* CdMg3Se4 (space group R-3m), lattice fixed to that of Mg3ZnSe4: PBEsol lowest optical-branch frequency at the BZ center (negative for an imaginary mode) 71.73 1/cm, relative permittivity εr (electronic contribution, averaged over directions) 7.599, isotropically averaged refractive index n(λ → ∞) 2.757
* HgZn3Se4 (space group Amm2): HISS+SOC calculated lowest direct band-gap energy E_dir 1.742 eV
* Zn2Cd2SSe3 (space group P3m1): PBEsol bulk modulus K 59 GPa
* Cs2KOBr (space group P4/mmm): PBEsol mean atomic volume 34.5 Å3/atom
* PdMg2 (space group I4/mmm): PBEsol ρ(300 K) 5.3 micro-ohm cm
* B2 MnPd (space group Pm-3m), +2% biaxial strain in the (110) plane: mBEEF (remark: not the ground state) magnetic moment 2.34 μB/atom
* Sn4Ge3Pb2Si (space group R3m): rev-vdW-DF2 near-Fermi-level density of states (DOS, window half-width ≈ 0.4 eV) 0.202 states/eV per atom
* Sr4SSe3 (space group Pmmm): LDA (remark: doubtful: it includes the strain energy of another functional's geometry) formation enthalpy -2.15 eV per atom
* TiTaCu2 (space group P2/m): PBEsol lowest optical-branch frequency at the BZ center (negative for an imaginary mode) 65.59 1/cm
* GaNi6Ta (space group P-6m2): PBEsol (remark: without LO-TO splitting) ω_max(Γ) 288 1/cm
* CaNi2SiAs (space group I4mm): PBEsol resistivity–mean free path product in the basal plane 12.59 10⁻¹⁶ Ω m², ρ × λ parallel to the c axis 11.07 10⁻¹⁶ Ω m², isotropic Poisson ratio (VRH) 0.286, polycrystalline longitudinal elastic wave velocity vl 5.727 km s⁻¹, isotropic aggregate VS 3.133 km s⁻¹, Debye temperature from elastic constants 418.9 K
* PdAg7 (space group Fm-3m): LDA+SOC near-Fermi-level density of states (DOS, window half-width ≈ 0.2 eV) 0.249 states/eV per atom
* Al5W (space group R32), +2.4% axial strain in the [1-100] direction: PBEsol lowest optical-branch frequency at the BZ center (negative for an imaginary mode) 145.2 1/cm
* YLa2F3Br6 (space group C2/m): optPBE-vdW mean atomic volume 31.5 Å3/atom
* Mo2CuYO8 (space group P-1): DSH calculated lowest direct band-gap energy E_dir 2.636 eV
* Al6P3AsSb2 (space group P3m1): PBEsol lowest optical-branch frequency at the BZ center (negative for an imaginary mode) 37.58 1/cm, lattice thermal conductivity (κxx + κyy + κzz)/3 at 300 K 21.79 W m⁻¹ K⁻¹, phonon thermal conductivity κph in the plane normal to c at 300 K 27.55 W m⁻¹ K⁻¹, lattice thermal conductivity (κxx + κyy + κzz)/3 at 300 K with one isotope per element 21.99 W m⁻¹ K⁻¹
* W2Nb3TaC3 (space group P3m1): r²SCAN+rVV10+SOC near-Fermi-level density of states (DOS, window half-width ≈ 0.2 eV) 0.359 states/eV per atom
* V2InAlO8 (space group C2/m): r2SCAN lattice thermal conductivity (κxx + κyy + κzz)/3 at 300 K 11.61 W m⁻¹ K⁻¹, lattice thermal conductivity (κxx + κyy + κzz)/3 at 300 K with one isotope per element 11.62 W m⁻¹ K⁻¹
* Ge4S7O (space group P1): LDA directional harmonic mean hole mass ⟨1/mh*⟩⁻¹ 0.610 m_0, ΔE_mix vs. P41212 GeO2 and P41212 GeS2 30.73 meV/atom
* CuYSe2 (space group R-3m): TASK calculated band gap 2.52 eV
* Al4Pt2RhRu (space group P4mm): PBEsol near-Fermi-level density of states (DOS, window half-width ≈ 0.2 eV) 0.288 states/eV per atom, G_VRH 77.80 GPa, VRH-averaged elastic modulus E 207.7 GPa, c11 266.2 GPa, c12 216.0 GPa, c13 137.8 GPa
* Au4ScHfMg2Sr2 (space group C222): PET-OMat-S (machine-learned potential) mean atomic volume 24.8 Å3/atom
* Sn2La2Te (space group R-3m): PBEsol mean atomic volume 30.9 Å3/atom
* InPt2MgBa (space group I-4m2): r2SCAN phonon resistivity ρph perpendicular to c at T = 300 K 16.66 micro-ohm cm, c-axis electron-phonon resistivity at 300 K 17.58 micro-ohm cm, electron-phonon coupling constant λ 0.334, electronic mean free path ℓ at 300 K 9.618 nm
* Al4CuAg (space group P4/mmm): MACE-MPA-0 (machine-learned potential) bulk modulus K 88 GPa
* ScZrCuZn (space group P4mm), on the lattice of ScZrAuZn: TM near-Fermi-level density of states (DOS, window half-width ≈ 0.2 eV) 1.235 states/eV per atom, ⟨vF⟩ 1.873 10⁵ m/s
* TaNb3AsP3 (space group Cm): HSE06 calculated band gap 0.00 eV
* AgC2N3 (space group Pnma), ε_biax = -1% in the (001) plane: r2SCAN largest C–ligand distance in the first coordination shell 1.287 angstrom
* AlCd2AgTe4 (space group I-42m), external pressure of 1.5 GPa: r2SCAN lowest optical-branch frequency at the BZ center (negative for an imaginary mode) 29.19 1/cm
* MnNb2 (space group I4/mcm): PBEsol lowest optical-branch frequency at the BZ center (negative for an imaginary mode) 28.14 1/cm
* Ba2CuAuO4 (space group P4/mmm): PBEsol+DMFT (remark: doubtful: the run may have ended in a false, metastable or unconverged electronic or spin state) max. long-lived d moment (PM state) 0.019 μB, largest equal-time local magnetic moment of any d shell 0.468 μB, m*/m_band 1.001
* SnHf2SiO8 (space group Immm): r2SCAN calculated band gap 2.75 eV